DFT results

Q: What does DFT-PBE give for Ge3 Si2 Sn1 in Imm2, No. 44?
A: The lowest optical phonon at the zone centre (negative if imaginary) is 64.35 cm⁻¹.

Q: What does PBE+D3(BJ) give for Mo2Se3Te in P3m1 (+1.5% biaxial strain in the (0001) plane)?
A: The lowest optical phonon at the zone centre (negative if imaginary) is 29.39 cm⁻¹.

Q: What does SevenNet-l3i5 (machine-learned potential) give for C2 Hf1 Si1 in P-4m2, No. 115 (remark: doubtful: it relaxed to a cell whose proportions differ from the given one's by over 8%)?
A: The lowest optical phonon at the zone centre (negative if imaginary) is 208.5 cm⁻¹.

Q: What does MACE-MPA-0 (machine-learned potential) give for Ag1 Ir1 W2 in Pmm2, No. 25?
A: The lowest optical phonon at the zone centre (negative if imaginary) is 52.19 cm⁻¹.

Q: What does DFT (LDA) give for NaTl-type LiZn in Fd-3m, No. 227?
A: The lowest optical phonon at the zone centre (negative if imaginary) is 181.3 cm⁻¹.

Task: estimate the PET-MAD-S 1.6 (machine-learned potential) result for As2 Ga3 In1 Sb2 in P3m1, No. 156 ((0001) biaxial strain, ε = +2.4%).
Answer: lowest optical phonon at the zone centre (negative if imaginary) 35.01 cm⁻¹

Q: What does DFT (r2SCAN) give for Mo1 O6 W1 in P4/mmm, No. 123?
A: The lowest optical phonon at the zone centre (negative if imaginary) is -425.5 cm⁻¹.

Q: What does GFN1-xTB (tight binding) give for C2 Ge2 Si3 Sn1 in P3m1, No. 156?
A: The lowest optical phonon at the zone centre (negative if imaginary) is 48.60 cm⁻¹.